Calculations on La2Pd2Al [Immm] with r2SCAN yield a NN Pd–Al separation of 2.70 Å and a NN La–Pd separation of 3.04 Å.

Calculations on Sr3Cu4Sb4 [Immm] with r2SCAN yield a Cu–Cu nearest-neighbor distance of 2.52 Å, a NN Cu–Sb separation of 2.68 Å and a NN Sr–Sb separation of 3.17 Å.

With r2SCAN, we obtain for Ac3Tc2O10 [C2/m] a NN Tc–O separation of 1.85 Å and a NN Ac–O separation of 2.47 Å.

Calculations on Ti3Pd3Au2 [P4/mmm] with r2SCAN yield a NN Ti–Pd separation of 2.66 Å, a Pd–Pd nearest-neighbor distance of 2.76 Å and a NN Ti–Au separation of 2.76 Å.

Calculations on CdSbO2Cl [P21/m] with r2SCAN yield a NN Sb–O separation of 1.99 Å, a NN Cd–O separation of 2.28 Å and a NN Cd–Cl separation of 2.58 Å.

With r2SCAN, we obtain for Sc4Nb2Sn3C3 [C2/c] a NN Nb–C separation of 2.16 Å, a NN Sc–C separation of 2.30 Å and a NN Sc–Sn separation of 3.06 Å.

With r2SCAN, we obtain for Sc3Pd4Al4 [Immm] a NN Pd–Al separation of 2.51 Å and a NN Sc–Pd separation of 2.89 Å.

Calculations on Ba6Bi2NSe [P21/c] with r2SCAN+rVV10 yield a NN Ba–N separation of 2.73 Å, a NN Ba–Se separation of 3.18 Å and a NN Ba–Bi separation of 3.51 Å.

With r2SCAN+rVV10, we obtain for CsLiCe2S4 [Cmcm] a NN Li–S separation of 2.41 Å, a NN Ce–S separation of 2.82 Å and a NN Cs–S separation of 3.47 Å.

Calculations on Ca5Mg4Rh4 [I4/m] with r2SCAN yield a NN Mg–Rh separation of 2.66 Å and a NN Ca–Rh separation of 3.02 Å.

Calculations on Y2GeTe4 [C2/m] with r2SCAN+rVV10 yield a NN Ge–Te separation of 2.99 Å and a NN Y–Te separation of 3.01 Å.

With r2SCAN+rVV10, we obtain for Ba2MgZnAs4 [I-4m2] a NN Mg–As separation of 2.60 Å, a NN Zn–As separation of 2.60 Å, an As–As nearest-neighbor distance of 2.93 Å and a NN Ba–As separation of 3.34 Å.

With r2SCAN, we obtain for YAu4ZnAl2 [R-3m] a NN Au–Al separation of 2.63 Å, a NN Au–Zn separation of 2.70 Å and a NN Y–Au separation of 3.03 Å.

With r2SCAN, we obtain for TiTa5Nb2 [I4/mmm] a NN Ta–Nb separation of 2.85 Å, a Ta–Ta nearest-neighbor distance of 2.85 Å and a NN Ti–Ta separation of 2.85 Å.

With r2SCAN+rVV10, we obtain for K3USn2Se6 [C2/m] a NN U–Se separation of 2.78 Å, a NN Sn–Se separation of 2.99 Å and a NN K–Se separation of 3.24 Å.

With r2SCAN+rVV10, we obtain for AmIBr [Pnma] a NN Am–Br separation of 3.09 Å and a NN Am–I separation of 3.44 Å.

Calculations on Hf3Ag2In2 [C2/m] with r2SCAN yield an Ag–Ag nearest-neighbor distance of 2.85 Å, a NN Ag–In separation of 2.88 Å and a NN Hf–Ag separation of 2.93 Å.

With r2SCAN, we obtain for LaScPt2Al [I-4m2] a NN Pt–Al separation of 2.65 Å, a NN Sc–Pt separation of 2.65 Å and a NN La–Pt separation of 3.28 Å.

Calculations on GdY3Au4 [Pm] with r2SCAN yield an Au–Au nearest-neighbor distance of 2.99 Å, a NN Gd–Au separation of 2.99 Å and a NN Y–Au separation of 2.99 Å.

Calculations on SrPd3Si2 [P6/mmm] with r2SCAN yield a NN Pd–Si separation of 2.49 Å and a NN Sr–Si separation of 3.32 Å.

Calculations on AgSb2As [P4mm] with r2SCAN yield a NN Sb–As separation of 2.65 Å and a NN Ag–Sb separation of 2.89 Å.

With r2SCAN, we obtain for Ag2Zn3Ga3 [C2/m] a Zn–Zn nearest-neighbor distance of 2.58 Å, a NN Ag–Zn separation of 2.62 Å, a NN Ag–Ga separation of 2.66 Å and a Ga–Ga nearest-neighbor distance of 2.66 Å.

Calculations on KDyS2 [R-3m] with r2SCAN+rVV10 yield a NN Dy–S separation of 2.75 Å and a NN K–S separation of 3.16 Å.

Calculations on Nb6MnAl [Pm-3] with r2SCAN yield a Nb–Nb nearest-neighbor distance of 2.54 Å, a NN Nb–Mn separation of 2.88 Å and a NN Nb–Al separation of 2.90 Å.

With r2SCAN, we obtain for ScMgZn3 [Cmcm] a Zn–Zn nearest-neighbor distance of 2.47 Å, a NN Mg–Zn separation of 2.83 Å and a NN Sc–Zn separation of 2.94 Å.

With r2SCAN, we obtain for Cr2Se3 [R-3c] a NN Cr–Se separation of 2.52 Å.

Calculations on EuSeO4 [Cmcm] with r2SCAN yield a NN Se–O separation of 1.65 Å and a NN Eu–O separation of 2.49 Å.

With r2SCAN, we obtain for Th2RuPt3Si4 [P-4m2] a NN Pt–Si separation of 2.43 Å, a NN Ru–Si separation of 2.47 Å and a NN Th–Si separation of 3.19 Å.

With r2SCAN, we obtain for Mg3Zn3In8 [Immm] a Zn–Zn nearest-neighbor distance of 2.59 Å, a NN Zn–In separation of 2.87 Å, an In–In nearest-neighbor distance of 2.97 Å, a NN Mg–Zn separation of 2.99 Å and a NN Mg–In separation of 3.08 Å.

With r2SCAN, we obtain for Ca3Ni8Zn [R3m] a Ni–Ni nearest-neighbor distance of 2.41 Å, a NN Ca–Ni separation of 2.77 Å and a NN Ni–Zn separation of 2.78 Å.

Calculations on BaCaSn [P4/nmm] with r2SCAN yield a NN Ca–Sn separation of 3.24 Å and a NN Ba–Sn separation of 3.54 Å.

With r2SCAN, we obtain for Mg3Pd2Ga9 [Immm] a Ga–Ga nearest-neighbor distance of 2.51 Å, a NN Pd–Ga separation of 2.63 Å, a NN Mg–Pd separation of 2.87 Å and a NN Mg–Ga separation of 2.98 Å.